| Crystal | Case | Theory | Remark | Result |
|---|---|---|---|---|
| V_O near the interfaces of a HfO$_{2}$/SiO$_{2}$ bilayer on Si(110) | 0.2 Å into the amorphous SiO2 from interface 1, the upper (110) face of Si against SiO2, at a site bonded to 2 Si | HISS | one site in one model; shallow levels aren't counted | stable defect charge state q from VBM to CBM of Si 0.00 e |
| amorphous ternary oxide containing gallium and zinc in a mole ratio of 1 to 1 | Zn atom (bonded to 4 O; 3.66 Å from the defect) at an O vacancy (charge +2; the missing O was bonded to 2 Ga and 2 Zn; nearest metals Ga at 1.8 Å, Ga at 2.0 Å, Zn at 2.1 Å, Zn at 2.6 Å and Zn at 3.4 Å) | r²SCAN | not checked against measurements; a learned potential made the glass; without the cell's charged background, about 0.2 eV higher per unit of positive charge; with the core hole its sign may differ | Zn 1s binding energy shift without final-state effects, relative to the Zn average in the defect-free film 0.27 eV; Zn 1s BE shift (initial state only, same atom, defective minus pristine) 0.15 eV |
| clean Ru(0001) | band of the Si-F stretch of F bonded to Si (mixed with the Si-F stretch of F bonded to Ru and Si; the lower in wavenumber of 2 such; one mode per cell) at the reacting site before the step F* + SiF3* → SiF4 (earlier: SiF4 dissociates at its bond to F), 1.0 nm² cell | rev-vdW-DF2 | - | average bond length for the stretching mode 1.646 Å |
| N-vacancy center plus extra Cl in the near-interface region of the Si$_{3}$N$_{4}$/Si(001) structure | 0.1 Å into the Si from interface 1 | TASK | one site in one model; one charge is only metastable; the defect moves or rebonds away from this site; includes a wider rearrangement of the stack; the same calculation in HSE06 missed its lab check | energy of the +2/0 charge transition level above the valence-band maximum of silicon -0.18 eV; energy of the +1/0 charge transition level above the valence-band maximum of silicon -0.33 eV; energy of the 0/-1 charge transition level above the valence-band maximum of silicon 1.96 eV; energy of the 0/-2 charge transition level above the valence-band maximum of silicon 1.68 eV |
| short-circuited Pt(111)/Hf$_{0.5}$Zr$_{0.5}$O$_{2}$(111)/Pt(111) capacitor with the film in the ferroelectric Pca2_1 phase | 6 cation planes thick, ordered alloy, fcc Pt strained to fit the film, abrupt single-domain model, polarization counted from cubic fluorite, with 1/2 O removed and 1/2 N added for each outermost cation at its top interface, polarized away from the top interface | PBEsol on r2SCAN+rVV10 geometries | not checked against measurements | E$_{⊥}$ in the film (normal to the film plane, negative if opposing P) 1.5 MV/cm |
| β-Si$_{3}$N$_{4}$ | Ge–P defect pair ($\mathrm{Ge_{Si}}$–$\mathrm{P_{Si}}$), net spin 1 μB at charge 0 and 0 μB at charge -1, in a metastable form at charge 0 | HSE06 + one-dimensional multiphonon theory | one charge is never the lowest (negative U); it has rearranged away from the named sites; the carrier changes its orbital on the way; one vibration describes it poorly; near or past the s-wave limit, so it only shows fast capture; such values missed their lab check badly, and real capture can be far faster | direct NMP electron capture cross section, 300 K, charge state 0 5.2e-14 cm²; direct NMP electron capture cross section, 150 K, charge state 0 7.7e-14 cm²; direct NMP electron capture cross section, 450 K, charge state 0 4e-14 cm²; direct multiphonon electron capture coefficient at 300 K for the defect in charge state 0 7.2e-07 cm³/s; thermal activation energy of σ$_{n}$ near 300 K, electron capture at q = 0 -0.02 eV |
| reaction AlCl* + H* → Al* + HCl* on Al/Ru-terminated RuAl(110) | - | optB88-vdW//rev-vdW-DF2 | the same calculation in rev-vdW-DF2 missed its lab check; the path's real top is probably higher; only an estimate, as no saddle converged | reaction barrier referenced to the separately adsorbed reactants 2.35 eV |
| the reaction 2 [AlH(CH3)2]2(g) + 1/4 [CuCl]4(g) → CuAl(s) + 2 Al(CH3)3(g) + Al(CH3)2Cl(g) + 2 H2(g) | - | rev-vdW-DF2 | this method missed its lab check, putting depositions too far uphill | reaction energy (electronic) -0.48 eV; ΔG at 200 °C with each gas at 1 bar -2.45 eV; ΔG at 300 °C with each gas at 1 bar -2.82 eV; ΔG at 400 °C with each gas at 1 bar -3.20 eV |